Simulation summary

Crystal  Case  Method  Result
second TS in the Si-Ge bond-breaking reaction of the SiGe model cluster SiF3-Ge(GeH3)3 with OH⁻(aq)  3 further explicit waters, etchant at 1 mol/L, associative path; at this point: Si-Ge breaks  ωB97M-V/SMD//B3LYP-D4  Si(central)–Ge(leaving) Wiberg index 0.18; IAO charge on the central Si atom 2.04 e; charge of the departing Ge atom in the intrinsic atomic orbital basis -0.40 e
second transition state in the aqueous oxidation of the Si-Ge bond of Si(OH)3-GeH3 (a cluster model of SiGe) by H2O2 with NH3  3 further explicit waters, etchant at 1 mol/L, its parts already together, multistep oxidation; at this point: Ge-O forms, Si-Ge breaks, O-O breaks and H transfer  ωB97M-V/SMD//B3LYP-D4  Si(central)–Ge(leaving) Wiberg index 0.56; IAO charge on the central Si atom 1.67 e; charge of the departing Ge atom in the intrinsic atomic orbital basis 0.05 e
the first transition state in the aqueous oxidation of the Si-Ge bond of Si(OH)3-GeH3 (a cluster model of SiGe) by H2SO5  3 further explicit waters, etchant at 1 mol/L, its parts already together, multistep oxidation; at this point: Si-O forms and 2 H transfers  ωB97M-V/SMD//B3LYP-D4  Si(central)–Ge(leaving) Wiberg index 0.91; IAO charge on the central Si atom 1.53 e; charge of the departing Ge atom in the intrinsic atomic orbital basis 0.17 e; Wiberg bond index (WBI) for the incipient Si–O bond 0.19
earliest intermediate in the cleavage of the Si-Ge bond joining SiH3 to GeH3 (a SiGe cluster model) by aqueous OH⁻ accompanied by N(CH3)4⁺  3 further explicit waters, etchant at 1 mol/L, its parts already together, associative path; at this point: adduct  ωB97M-V/SMD//B3LYP-D4  Si(central)–Ge(leaving) Wiberg index 0.55; IAO charge on the central Si atom 0.80 e; charge of the departing Ge atom in the intrinsic atomic orbital basis -0.16 e; Wiberg index of the Si–O bond just formed 0.50